Simulation summary

Task: estimate the LDA result for In₅RhHf in P4/mmm, No. 123.
Answer: density of states within about 0.2 eV of the Fermi level 0.409 states/eV per atom

Task: estimate the HSE06 result for AlLiCu₄ in C2/m, No. 12 (uniaxial strain ∥ [001]: +2%).
Answer: calculated band gap 0.00 eV

Task: estimate the vdW-DF-C09 result for NiPt₃ in P4/mmm, No. 123 (uniaxial strain ∥ [001]: -0.8%).
Answer: calculated band gap 0.00 eV

Task: estimate the HSE06+D3 result for rhombohedral diantimony tritelluride in R3̄m, No. 166 (+3.38% shear deformation between [11̄00] and [0001]).
Answer: calculated band gap 0.37 eV
In the lab, unstrained Sb2Te3 (rhombohedral, R-3m) shows a band gap of 0.3 eV.

Task: estimate the HSE06 result for ordered In₀.₅Ga₀.₅P₀.₅Sb₀.₅ in Pmmm, No. 47.
Answer: density of states within about 0.2 eV of the Fermi level 0.389 states/eV per atom and mean Fermi velocity 10.55 10⁵ m/s

Q: What does r2SCAN give for ordered Ba₀.₅Sr₀.₅O₂ in C2/m, No. 12 (external pressure of 16 GPa)?
A: The onset of strong absorption (10 per μm) is 7.061 eV, the reflectance at 589 nm is 10.12 %, the refractive index at 589 nm is 1.933, the extinction coefficient at 589 nm is 0.000, the refractive index at 193 nm is 2.294 and the extinction coefficient at 193 nm is 0.015.

Q: What does PBEsol give for PtPd₅ in P6̄2m, No. 189?
A: The density is 13.71 g/cm³, the mean distance to the nearest neighbour is 2.714 Å, the lattice constant a is 4.715 Å, the lattice constant c is 4.575 Å and the mean distance from the Pt site to its 12 nearest neighbours is 2.746 Å.

Q: What does EV93 give for UCaSi₄ in Pmma, No. 51 (remark: not the ground state)?
A: The density of states within about 0.4 eV of the Fermi level is 1.028 states/eV per atom, the spin polarisation near the Fermi level is 37.48 % and the largest spin moment on one atom is 1.729 μB.